First-principles data

G0W0@ωB97X-D3(BJ)//ωB97X-D3(BJ) gives gaseous YCp2(SiH3) (name: bis(cyclopentadienyl)(silyl)yttrium) (remark: not checked against measurements) a binding energy of occupied level 1, counted from the highest, with levels of like energy grouped of 7.8 eV, a binding energy of occupied level 2, counted from the highest, with levels of like energy grouped of 9.0 eV, a binding energy of occupied level 3, counted from the highest, with levels of like energy grouped of 9.3 eV, a binding energy of occupied level 4, counted from the highest, with levels of like energy grouped of 10.9 eV, a binding energy of occupied level 5, counted from the highest, with levels of like energy grouped of 13.0 eV and a binding energy of occupied level 6, counted from the highest, with levels of like energy grouped of 13.3 eV.
HSE gives a Ga vacancy with added 3 H near the interface of pseudomorphic Al0.25Ga0.75N on GaN(0001) (4.2 Å into the Al0.25Ga0.75N from interface 1, the Ga face, (0001), of GaN against Al0.25Ga0.75N) (remark: one site in one model; not checked against measurements) a binding energy of 3 H relative to free atoms (positive = bound), in charge state 0 before and after of 14.18 eV, an E_b relative to 3 isolated H atoms (E_b > 0 if bound), E_F at midgap of GaN of 13.97 eV and a binding energy relative to 3 atomic H (positive if bound), E_F = E_VBM + E_g of GaN of 9.89 eV.
RPBE predicts that F diffusion along the coincidence interface of Rh(111) with bcc Ta(110) (6:5 coincidence cell, rotation angle 19.5°, Ta strained by -0.4% and -2.4%) (remark: the same calculation in r2SCAN missed its lab check; an idealized interface; metastable, as the host can rebuild around the defect; may depend on the cell's width) has an activation energy for migration of the F–vacancy pair on Rh sites along [1̄01] of 1.20 eV.
optB86b-vdW on r²SCAN geometries predicts that antimony impurity atoms dissolved in Mo1 Si2 (I4/mmm, #139) (chemical potentials bounded by the elemental phases or spontaneous vacancy formation, competing compounds not considered) (remark: the same calculation in r2SCAN missed its lab check; may not be converged with the cell's size; this route is in doubt) has an equilibrium E_a for Si-vacancy-assisted diffusion from the ground-state site, Mo-rich of 1.57 eV and an equilibrium activation energy for diffusion by the Si vacancy mechanism, relative to its most stable site (Si-rich limit) of 2.26 eV.
HSE06 on r²SCAN geometries gives an O atom (bonded to 2 In and 2 Zn; 2.83 Å from the defect) at an O vacancy with one H 4.2 Å away (charge +1; as H on metal; the missing O was bonded to 3 In and 1 Zn; the metals nearest to the vacant site are In at 2.0 Å, In at 2.3 Å, In at 2.5 Å, Zn at 2.6 Å and Zn at 2.6 Å) in amorphous In-Zn oxide (In:Zn = 1:1) (remark: such values missed their lab check; a learned potential made the glass) an oxygen-17 quadrupolar coupling C_Q of -2.47 MHz.
harmonic transition-state theory on optB88-vdW//rev-vdW-DF2 predicts that N₂H₄(ads) → NH₂NH(ads) + H(ads) on Mo(110) at a PF₃ precoverage of 3.6 nm⁻² (1.12 nm² surface supercell) (remark: the same calculation in rev-vdW-DF2 missed its lab check on clean surfaces' barriers; the barrier may be too high, as the path starts above the reactants' lowest state) has a base-10 logarithm of the forward reaction rate constant in s⁻¹ at 200 °C of 5.2, a base-10 logarithm of the forward reaction rate constant in s⁻¹ at 300 °C of 6.6, a base-10 logarithm of the forward reaction rate constant in s⁻¹ at 400 °C of 7.5 and a log10 of the reverse rate constant in s⁻¹ at 300 °C, per site at unit coverages of -3.0.
r²SCAN+rVV10 predicts that antipolar o-ZrO₂ (Pbca) (epitaxial constraint: polar phase (101), biaxial strain +2%, orientation chosen by lowest energy for this phase) has an effective coordination number of zirconium of 6.8, a mean interatomic distance from Zr to its bonded neighbors of 2.165 Å, an effective coordination number of oxygen of 3.4 and a mean interatomic distance from O to its bonded neighbors of 2.163 Å.
G0W0@ωB97X-D3(BJ)//ωB97X-D3(BJ) gives gaseous BMe2(OEt) (name: ethoxydimethylborane) a binding energy of occupied level 1, counted from the highest, with levels of like energy grouped of 10.7 eV, a binding energy of occupied level 2, counted from the highest, with levels of like energy grouped of 11.3 eV, a binding energy of occupied level 3, counted from the highest, with levels of like energy grouped of 12.1 eV, a binding energy of occupied level 4, counted from the highest, with levels of like energy grouped of 13.1 eV, a binding energy of occupied level 5, counted from the highest, with levels of like energy grouped of 13.4 eV and a binding energy of occupied level 6, counted from the highest, with levels of like energy grouped of 13.6 eV.